compound; system; method; remark; result
MoO2(C2H5)I on Mo(110); -; optB88-vdW//rev-vdW-DF2; the same calculation in rev-vdW-DF2 missed its lab check; reaction energy of formation from solid molybdenum and the gases CH4, HI, H2O and H2 -3.84 eV
Si(100) (2×1) surface with two H per dimer, one on each dimer atom; "reaction Si-H* + Si2Cl6 → Si-Si(SiCl3)Cl2* + HCl (ligand exchange on a hydrogen-ended surface; SiCl3 = trichlorosilyl), 1.18 nm² slab cell"; transition-state theory on RPBE//r2SCAN+rVV10; not checked against measurements; "log10 of the rate in s⁻¹ per unoccupied site for gas-phase reactant at 1 Torr crossing the barrier at 100 °C -36.1; log10 of the rate in s⁻¹ per unoccupied site for gas-phase reactant at 1 Torr crossing the barrier at 200 °C -28.3; log10 of the rate in s⁻¹ per unoccupied site for gas-phase reactant at 1 Torr crossing the barrier at 300 °C -23.2; log10 of the rate in s⁻¹ per unoccupied site for gas-phase reactant at 1 Torr crossing the barrier at 400 °C -19.6"
Cu interstitial in a-Ge2As3Se5; defect charge +1, ensemble average over cells; r²SCAN; a learned potential made the glass; "Bader charge of Cu at the migration saddle point 0.44 e; total magnetisation at the diffusion saddle point 0 μB; distance between Cu and the closest neighboring atom in the activated state of migration 2.38 Å; strain energy of the amorphous host at the migration saddle point 0.43 eV"
yttrium-doped tetragonal ZrO2 (space group P42/nmc) with Y on 6.25% of its cation sites and compensating vacancies on 1.56% of its O sites; polar-phase (111) in-plane lattice, ε_∥ = 0%, this phase in its lowest-energy epitaxial orientation, single quasirandom Zr30Y2O63 supercell; LDA; not checked against measurements; ε_∞ (mean) 5.50